the gas-phase dissociative ionization e⁻ + ZnMe(OSiMe3) → Zn(OSiMe3)⁺ (rearranged) + CH3 + 2 e⁻; B2GP-PLYP-D3(BJ)//ωB97X-D3(BJ) (remark: not checked against measurements); thermochemical threshold energy at 0 K 9.24 eV
isolated neutral Li–V atom pair, minimum-energy electronic state among those found; scalar-relativistic r²SCAN; highest occupied orbital energy (1.3 Å apart) -3.06 eV; highest occupied orbital energy (1.4 Å apart) -3.07 eV; highest occupied orbital energy (1.5 Å apart) -2.85 eV; highest occupied orbital energy (1.6 Å apart) -2.68 eV; highest occupied orbital energy (1.8 Å apart) -3.62 eV; highest occupied orbital energy (2 Å apart) -3.54 eV
one Ir atom on an ideal, vacancy-free InSe ML membrane (freestanding), at the first-order saddle point of the penetration path; r²SCAN+rVV10; distance from the sheet's mid-plane 1.67 Å; Bader charge of Ir -0.46 e; Hirshfeld moment of Ir 0.46 μB; net spin moment 1 μB; shortest Ir-Se distance 2.42 Å; shortest Ir-In distance 2.52 Å
fcc Cu(100) slab with one Al adsorbate atom per surface supercell, in-plane cell area 102 Å²; r2SCAN (remark: not checked against measurements); fraction of reflected electrons that keep their in-plane wavevector 0.63; fraction of electrons reflected into another band 0.00
surface-bound I2 on silicon-terminated NiSi2(111); optB88-vdW//rev-vdW-DF2 (remark: the same calculation in rev-vdW-DF2 missed its lab check); adsorption energy (negative if bound) -0.98 eV; formation energy (against HI(g) and H2(g)) -1.03 eV
Si–N bond-breaking reaction between HF2⁻ and a cluster mimicking silicon nitride (Si(NH2)3-NHSiH3) under aqueous conditions, 3 additional explicit water molecules, 1 M etchant, associative pathway, not the lowest path found; LC-ωPBE-D3(BJ)/SMD//B3LYP-D4 (remark: this method missed its lab check; ωB97M-V's Si-N barriers are far below those from measured etch rates); Gibbs energy barrier at 25 °C (largest rise from the reactants or any minimum reached first) 69.7 kJ/mol
Sn_Ga with added H near the a-SiO2/a-InGaZnO4 interface, a-InGaZnO4 side of interface 1, d = 0.2 Å; HSE06 (remark: one site in one model); net spin moment (charge state 0) 0.00 μB
reaction Ir(EtCp)* + O* → Ir(cyclo[C(CHCH3)CHCHCHCH])* + OH* on Ir(111); RPBE//rev-vdW-DF2 (remark: this method puts whole depositions too far uphill); reaction energy (each species adsorbed separately) 0.81 eV